First-principles data

1. trigonal Ga$_2$B$_4$As$_3$Sb$_3$ (P3m1), under biaxial strain of +2% in the (0001) plane, other dimensions fixed: r²SCAN (remark: without LO-TO splitting) top optical phonon 647 cm-1
2. hexagonal CoIrTa (P6$_3$/mmc): optB88-vdW (remark: without LO-TO splitting) top optical phonon 234 cm-1
3. cubic CuBC$_4$N$_4$ (copper(I) tetracyanoborate) (P-43m), (111) biaxial strain, ε = +2.4%: r2SCAN+D3(BJ) (remark: without LO-TO splitting) top optical phonon 2312 cm-1
4. trigonal ordered ZnS$_{0.5}$Te$_{0.5}$ (P3m1), +3% strain applied along the [11-20] axis: Stillinger-Weber (force field) (remark: without LO-TO splitting) top optical phonon 440 cm-1
5. cubic PdAuCa$_2$ (Fm-3m): PBEsol (remark: without LO-TO splitting) top optical phonon 215 cm-1
6. rhombohedral MoNb$_3$S$_8$ (R3m): rVV10 (remark: without LO-TO splitting) top optical phonon 374 cm-1
7. tetragonal BeCdGe$_2$Bi$_4$ (I-4): PET-OMat-S (machine-learned potential) (remark: without LO-TO splitting) top optical phonon 394 cm-1
8. TiPd2In (Fm-3m): PBEsol (remark: without LO-TO splitting) top optical phonon 187 cm-1
9. hexagonal Ni$_5$Ta (P-62m): HSE06 (remark: without LO-TO splitting) top optical phonon 292 cm-1
10. tetragonal diplatinum silicide, shear strain of +1.8% between the [110] and [001] directions: HSE06 (remark: without LO-TO splitting) top optical phonon 340 cm-1
11. trigonal In$_3$NPSb (P3m1): PET-MAD-S 1.6 (machine-learned potential) (remark: without LO-TO splitting) top optical phonon 497 cm-1
12. tetragonal RhAu$_2$Fe (I-4m2), at 4 GPa: SevenNet-l3i5 (machine-learned potential) (remark: without LO-TO splitting) top optical phonon 172 cm-1
13. tetragonal Ca$_2$SrBaSb$_2$O (I4mm): r²SCAN (remark: without LO-TO splitting) top optical phonon 305 cm-1
14. hexagonal ordered KSe$_{0.5}$S$_{0.5}$ (P6$_3$mc): PBEsol (remark: without LO-TO splitting) top optical phonon 356 cm-1
15. rhombohedral Sn$_2$AsS (R-3m): MACE-MPA-0 (machine-learned potential) (remark: without LO-TO splitting) top optical phonon 149 cm-1
16. cubic GaRhTiMg (F-43m): r²SCAN (remark: without LO-TO splitting) top optical phonon 341 cm-1